DFT results

Crystal; Symmetry; Method; Formation energy [eV per atom]
Na3LiZr2S6; C2/m; r²SCAN; -1.72
In1 Ir2 La2; C2/c, #15; r²SCAN; -0.79